Simulation summary

We ran PBEsol with the dimer method on the Cd primary knock-on atom in AlP strained by +1.5% and found that its energy barrier to the displaced atom's return is 0.231 eV. We ran PBEsol with the dimer method on the Sn primary knock-on atom in GaSb strained by −2.5% and found that its energy barrier to the displaced atom's return is 1.13 eV. We ran PBEsol with the dimer method on the Hg primary knock-on atom in InP strained by −2.5% and found that its energy barrier to the displaced atom's return is 0.358 eV. When Ga knocked out of GaAs at −2.5% strain is calculated with PBEsol with the dimer method, the energy barrier to the displaced atom's return is 0.383 eV. When indium ejected from its site in the InAs lattice is calculated with VASP (LDA), the energy barrier to the displaced atom's return is 0.515 eV and the defect-pair relaxation volume V_rel is -13.2 Å³.